Simulation summary

r2SCAN+rVV10 predicts that V(110) on ZrO2(210) (polar orthorhombic hafnia structure) (remark: this method failed a lab check: a work of adhesion's change between two substrates) has a work of separation of 2.17 J/m², a work of adhesion (at most twice the metal's surface energy) of 2.17 J/m² and a contact angle of 105 degrees.

r2SCAN+rVV10 predicts that CoGa(111) (Pm-3m)/cadmium sulfide (10-10) (P6_3mc) (remark: this method failed a lab check: work of separation) has a work of separation of 1.85 J/m².

r2SCAN+rVV10 gives YCuS2(100) (Pnma)/InGaSb2(001) (P-4m2) [zincblende (100)] a work of separation of 0.45 J/m², a shortest distance across of 2.33 Å and an interface dipole of 0.05 eV.

r2SCAN+rVV10 gives cobalt aluminide (110) (Pm-3m)/antimony trisulfide (100) (Pnma) (remark: this method failed a lab check: work of separation) a work of separation of 1.25 J/m².

r2SCAN+rVV10 predicts that silver(111) (Fm-3m)/KLaTe2(10-14) (R-3m) (remark: this method failed a lab check: work of separation) has a work of separation of 0.82 J/m².

r2SCAN+rVV10 gives vanadium nitride (100) (Fm-3m)/antimony telluride (0001) (R-3m) (remark: this method failed a lab check: work of separation) a work of separation of 0.52 J/m².

r2SCAN+rVV10 gives platinum silicide (100) (Pnma)/barium metaplumbate (110) (Imma) (remark: this method failed a lab check: work of separation) a work of separation of 3.26 J/m².

r2SCAN+rVV10 predicts that zinc silicon arsenide (110) (I-42d)/antimony trisulfide (100) (Pnma) has a work of separation of 0.40 J/m², a shortest distance across of 2.17 Å and an interface dipole of 0.43 eV.